{"compound": "aqueous complexation reaction [Fe(H2O)6]3+ + C3H4N2 = [Fe(C3H4N2)(H2O)5]3+ + H2O", "system": "ligand, in any protonation state: imidazole", "method": "ωB97M-V/C-PCM//B3LYP-D4 with no outer waters", "remark": "the same calculation in ωB97M-V/SMD missed its lab check", "decadic logarithm of the complexation constant at 25 °C": 9.6}
{"compound": "gas-phase reaction SiH3Cl → SiHCl + H2", "method": "ωB97M-V//PBE0-D3(BJ)", "reaction enthalpy at 298 K [kJ mol⁻¹]": 191.5, "ΔG_r at 298 K and 1 bar [kJ mol⁻¹]": 152, "ΔG_r at 500 K and 1 bar [kJ mol⁻¹]": 125, "ΔG_r at 700 K and 1 bar [kJ mol⁻¹]": 97}
{"compound": "Ta", "space_group": "Im-3m", "system": "Pd on Ta's site at the coherent twin boundary on (112), after sliding sideways from the ideal structure", "method": "r2SCAN", "remark": "not checked against measurements", "segregation energy at the site closest to the fault plane (negative = bound) [eV]": 0.053}
{"compound": "diamond cubic silicon", "space_group": "Fd-3m, cubic", "system": "pair made of Na at an interstitial site and substitutional Zn, charge -1, atom: Na with 1 Zn at 2.46 Å and 9 Si at 2.54 to 2.81 Å, part of the defect", "method": "HSE06 ΔSCF on r2SCAN geometries", "remark": "such values missed their lab check, which had only other elements; one k-point can split like atoms by about 0.3 eV", "Na 1s core-level shift with respect to the sodium interstitial in the +1 charge state [eV]": -1.11}